Simulation summary

DFT (PBEsol) predicts that a 2D sheet of LiSbSeTe has a mean distance to the nearest neighbour of 2.694 Å, a height between the outermost atoms of 9.039 Å, a lattice constant a of 4.173 Å, a lattice constant b of 4.183 Å and a mean distance from the Li site to its 6 nearest neighbours of 2.961 Å. PBE0@PBE gives a 2D sheet of CdTeMoO$_{6}$ (-3% uniaxial strain in its plane, at right angles to a shortest lattice vector) an electron affinity of 3.95 eV. PBE+D3(BJ) gives LiV$_{3}$Se$_{6}$ in P-3m1, No. 164 an energy of formation of -0.77 eV per atom. PBE+D3(BJ) predicts that InGaS$_{2}$ in R3m, No. 160 has a calculated smallest direct gap of 0.956 eV. DFT (PBE) predicts that Co$_{7}$Sn$_{4}$ in P-6m2, No. 187 has a density of states within about 0.4 eV of the Fermi level of 1.318 states/eV per atom, a spin polarisation near the Fermi level of -50.20 % and a largest spin moment on one atom of 1.261 μB. MS2 gives monoclinic lanthanum tantalate in P2$_{1}$/c, No. 14 a hole mass (harmonic mean over directions) of 2.002 m_e. DFT (PBEsol) predicts that In$_{3}$Al$_{3}$N$_{2}$P$_{4}$ in P3m1, No. 156 has a lattice constant a of 3.767 Å, a lattice constant c of 18.81 Å, a density of 4.147 g/cm³ and a mean distance to the nearest neighbour of 2.237 Å. PW91 predicts that Li2MnV3O8 in R3m (at 8 GPa) has a largest spin moment on one atom of 4.167 μB. PET-OMat-S (machine-learned potential) predicts that AgAuPd$_{2}$In$_{8}$ in P422, No. 89 has a bulk modulus of 58 GPa. DFT (PBE) predicts that SnGeSeTe in R3m, No. 160 (+3% uniaxial strain along [0001], other dimensions held) has an energy relative to the unstrained cell of 2.514 meV/atom and a uniaxial stress, positive in tension of 0.911 GPa. DFT (PBEsol) gives SiGe in Ama2, No. 40 (+1.6% uniaxial strain along [100], other dimensions held) an energy relative to the unstrained cell of 2.714 meV/atom and a uniaxial stress, positive in tension of 2.515 GPa. DFT-LDA predicts that YScIn$_{2}$N$_{4}$ in Cm, No. 8 (+2% biaxial strain in the (100) plane) has a calculated band gap of 1.11 eV.